DFT results

compound & method & remark & result \\
\hline
Fe-B-Ta metallic glass (15 at.% B and 12 at.% Ta, balance Fe) & r²SCAN & a learned potential made the glass & specific heat capacity in the harmonic approximation at 500 K 0.366 kJ/(kg K); specific heat capacity in the harmonic approximation at 600 K 0.372 kJ/(kg K) \\
a-Al-Hf-Si-O (cation ratio Al:Hf:Si = 60:20:20) & r²SCAN with HSE06's shift & a learned potential made the glass & calculated E_Tauc 6.023 eV; RI at 633 nm 1.725 \\